| Formula | Space group | Case | Functional | Remark | Electron band mass [m0] |
|---|---|---|---|---|---|
| Nb₉AsO₂₅ | P4/n | +3% uniaxial strain along [110], other dimensions held | DFT-r2SCAN | doubtful | 1.25 |